Computed values

## Ba3Sc2Bi4 in C2/m
r²SCAN+rVV10 results
6p orbital population per Bi atom (occupied states): 4.5
occupied Bi 6p band centre relative to E_F: -2.09 eV

## Ni2Pt6B in Fm-3m
r2SCAN results
EFG tensor eigenvalue V_zz for Ni: 11.8 ×10²¹ V/m²
EFG asymmetry parameter η at the Ni site: 0.00
unsigned quadrupole coupling constant (QCC) of Ni: 46.3 MHz
maximum nickel nuclear quadrupole resonance (NQR) frequency: 23.1 MHz
EFG tensor eigenvalue V_zz for B: -0.03 ×10²¹ V/m²

## Cr5Se8 in C2/m
r2SCAN results
DOS(E_F): 0.29 per eV per atom

## Pt5Ag2Zn in I4/mmm
r2SCAN results
average volume per atom: 15.5 Å3/atom

## Ca5Te4Se in Immm
r²SCAN+rVV10 results
splitting of the top two valence bands: 0.03 eV

## Rb3Ag2CeF9 in P-3m1
r2SCAN results
hole effective mass in the ab plane: 20 m0

## C8H6Br2O4 in P21/c
r2SCAN results
electronic band gap at the r2SCAN level without SOC: 1.31 eV

## ScHf2Rh3 in P4/mmm
r2SCAN results
wavelength of the dip in R(λ): 460 nm
R at the reflectance dip: 31 %

## Ba2EuPuO6 in P21/c
r²SCAN shifted to the HSE06 gap results
absorption threshold for vertical transitions at α = 1 μm⁻¹: 3.12 eV
calculated E_onset − E_g: 0.00 eV
absorption threshold for vertical transitions at α = 10 μm⁻¹: 3.13 eV
linear absorption coefficient (direct transitions, 589 nm): 0.00 per μm
ideal solar cell efficiency for a 0.5 μm thick absorber with direct absorption only: 2.7 %

## Zr3Mn2Au in P4/mmm
r2SCAN results
imaginary part of the interband dielectric function at 0.5 eV: 51
imaginary part of the interband dielectric function at 0.75 eV: 36
imaginary part of the interband dielectric function at 1 eV: 32
imaginary part of the interband dielectric function at 1.25 eV: 25
imaginary part of the interband dielectric function at 1.5 eV: 22
imaginary part of the interband dielectric function at 2 eV: 18

## RbNaPH in P3m1
r²SCAN+rVV10 shifted to the HSE06 gap results
refractive index for 589 nm light polarised normal to the c axis: 2.48
refractive index at 589 nm for light polarized along c: 2.17

## ScZrSe3 in P-6c2
r2SCAN results
modulus of rigidity (G): 36.0 GPa
Young's modulus: 85.7 GPa
Poisson's coefficient ν: 0.19
crystal density: 5.08 g/cm3
inverse volume compressibility: 45.1 GPa
A_U: 0.43